Simulation summary

* trigonal GaSb4Te7 (space group P-3m1): r²SCAN+rVV10 D(EF) with spin-orbit interaction 0.27 per eV per atom